{"compound": "ThCoH₈", "space_group": "Fm3̄m", "method": "r²SCAN", "calculated density [g/cm3]": 7.77, "atomization energy per atom [eV atom⁻¹]": 2.98, "N(E_F) [per eV per atom]": 0.317}
{"compound": "SrCdBiH", "space_group": "P-3m1", "method": "r²SCAN", "magnetic moment per atom [Bohr magnetons per atom]": 0.00}
{"compound": "Na₂BaBiH", "space_group": "P4/mmm", "method": "r²SCAN", "calculated minimum direct band gap [eV]": 1.04}
{"compound": "Sc₃ReC₄", "space_group": "Immm", "system": "spin-restricted", "method": "r²SCAN", "calculated density [g/cm3]": 6.59, "atomization energy per atom [eV atom⁻¹]": 6.79, "N(E_F) [per eV per atom]": 0.17}
{"compound": "BiSeI", "space_group": "P2₁/m", "method": "r²SCAN, of the electrons alone", "refractive index": 2.946, "birefringence δ": 0.760}
{"compound": "Cd2SiO4", "space_group": "Fd-3m", "method": "HSE06", "heat of formation [eV atom⁻¹]": -1.77}
{"compound": "SnWO₄", "space_group": "Pnna", "method": "r²SCAN", "ε_∞ (r2SCAN)": 6.40}
{"compound": "LiSmCu₂P₂", "space_group": "P3̄m1", "method": "r²SCAN", "volume per atom [Å^3/atom]": 15.4}